With r2SCAN+D3(BJ), we obtain for Ca2Pt3Sb in R-3m a formation energy of -0.99 eV/atom. With SevenNet-l3i5 (machine-learned potential), we obtain for Pd₆In₃Ti₂Ga in #65 a formation energy of -0.57 eV/atom. Calculations on Ga2Te5 in Cmc21 with HSE06+D3(BJ) yield a formation energy of -0.27 eV/atom. Calculations on Sn₂Pb₃Si₃ in #38 with r²SCAN yield a formation energy of 0.30 eV/atom. Calculations on Ta3PtN in Pmmm with MACE-MPA-0 (machine-learned potential) yield a formation energy of -0.70 eV/atom. Calculations on TaMoNiAl in #216 with PET-OMat-S (machine-learned potential) yield a formation energy of -0.15 eV/atom. Calculations on CsGaC₂S₆ in #148 with WC (remark: doubtful: it includes the strain energy of another functional's geometry) yield a formation energy of -0.20 eV/atom. With OFR2, we obtain for Mg₇Sb in #187 a formation energy of -0.06 eV/atom. Calculations on MgCd4Se5 in I-4 with HSE (remark: doubtful: it includes the strain energy of another functional's geometry) yield a formation energy of -0.89 eV/atom. Calculations on Mg₂LaPd₂ in #139 with HSE yield a formation energy of -0.77 eV/atom. With vdW-DF2, we obtain for ZnPSe₃ in #148 a formation energy of -0.25 eV/atom. Calculations on FrRbAg₂Te₂ in #164 with GGA-PBEsol yield a formation energy of -0.60 eV/atom. Calculations on ZrHfCN in #119 with GGA-PBEsol yield a formation energy of -1.50 eV/atom. Calculations on Ag₃WO₃F₃ in #146 with r²SCAN yield a formation energy of -1.65 eV/atom. Calculations on LiGaO₂ in #122 with GGA-PBEsol yield a formation energy of -2.09 eV/atom. With HSE, we obtain for ScPdCoGa in F-43m (remark: not the ground state) a formation energy of -0.83 eV/atom. Calculations on Be3CdZn3Te7 in R3m with GGA-PBEsol yield a formation energy of -0.33 eV/atom. With r²SCAN, we obtain for AgInGa4S4Se4 in P-42m a formation energy of -0.69 eV/atom. With WC, we obtain for HfTiNi₄ in #216 (remark: doubtful: it includes the strain energy of another functional's geometry) a formation energy of -0.45 eV/atom. With rSCAN, we obtain for NaCd₂AlS₄ in #121 a formation energy of -1.12 eV/atom. With r2SCAN+SOC, we obtain for LaPdGa₂Si in #44 a formation energy of -0.78 eV/atom. With HSE06+D3(BJ), we obtain for tetragonal SiS₂ in #122 (remark: doubtful: it includes the strain energy of another functional's geometry) a formation energy of -0.83 eV/atom. As measured, SiS2 (Ibam) has a formation enthalpy of -250.6 kJ/mol (298 K). With MS-B86bl, we obtain for TiAl in #11 a formation energy of -0.37 eV/atom. Experimentally, TiAl (P4/mmm) has a formation enthalpy of -75 kJ/mol. Calculations on Sc₃SeTe₂ in #71 with r²SCAN yield a formation energy of -1.46 eV/atom. With r²SCAN, we obtain for TlSe-type InGaSe₂ in #140 a formation energy of -0.59 eV/atom. With GGA-PBEsol, we obtain for Sr₂In₂Al₂Te₅Se₃ in #1 a formation energy of -0.89 eV/atom. With HSE, we obtain for ScInAl₂N₄ in #115 a formation energy of -1.11 eV/atom. With MS-PBEl, we obtain for MoRu₃ in #25 (remark: doubtful: it includes the strain energy of another functional's geometry) a formation energy of -0.02 eV/atom. Calculations on MgZnGeS₄ in #82 with HSE yield a formation energy of -0.85 eV/atom. Calculations on K₂TeS₃ in #9 with DFT-LDA (remark: doubtful: it includes the strain energy of another functional's geometry) yield a formation energy of -0.81 eV/atom. Calculations on BaSr₂SiO₅ in #69 with r²SCAN yield a formation energy of -3.15 eV/atom. Calculations on AlSb₂O₄Br in #123 with MACE-MPA-0 (machine-learned potential) yield a formation energy of -1.70 eV/atom.